{"compound": "Bi2 Br1 I1 O2", "space_group": "P4mm, No. 99", "method": "r²SCAN+rVV10", "total magnetic moment per atom [μB/atom]": 0.0}
{"compound": "As2 Ga1 Na1 Rb2", "space_group": "Pccm, No. 49", "method": "rev-vdW-DF2", "volume per atom [Å³/atom]": 29}
{"compound": "Ba1 Ni2 P2", "space_group": "I4/mmm, No. 139", "method": "r²SCAN", "volume per atom [Å³/atom]": 18}
{"compound": "KBiP2S6", "space_group": "P21", "method": "r²SCAN with spin-orbit coupling", "valley splitting at the valence band maximum (r2SCAN) [meV]": 0.000}
{"compound": "Eu1 N2 Ti1", "space_group": "Fd-3m, No. 227", "method": "r²SCAN", "total magnetic moment per atom [μB/atom]": 1.7}
{"compound": "Co2 H1 Na1 O4", "space_group": "P-3m1, No. 164", "method": "r²SCAN", "total magnetic moment per atom [μB/atom]": 0.0}
{"compound": "As1 Cd1", "space_group": "P4_2/mnm, No. 136", "system": "gap: HSE06, wavelength: 589, thickness: 500", "method": "an independent-particle absorption spectrum (r²SCAN+rVV10, shifted to HSE06's gap)", "computed offset of the absorption edge above Eg [eV]": 0.01, "spread in the absorption edge across light polarizations [eV]": 0.81, "α(589 nm) [per μm]": 24.49, "maximum theoretical power conversion efficiency (PCE) of a solar absorber layer 500 nm thick [%]": 15.4, "real part of the complex refractive index at 589 nm": 3.61, "double refraction for 589 nm light": 0.097}
{"compound": "K1 La2 Li1 O4", "space_group": "Pmc2_1, No. 26", "method": "r²SCAN+rVV10", "volume per atom [Å³/atom]": 17}